Calculated properties

DFT (PBEsol) run on orthorhombic Ga4PAs3 [Amm2, #38], +3% (001) biaxial strain, out-of-plane dimension fixed finished: energy relative to the unstrained cell = 19.21 meV/atom, mean in-plane stress, positive in tension = 4.365 GPa
DFT (r2SCAN) run on tetragonal Pd2SrAs2 [I4/mmm, #139], P = 2 GPa (remark: without LO-TO splitting) finished: highest zone-center phonon = 214 cm⁻¹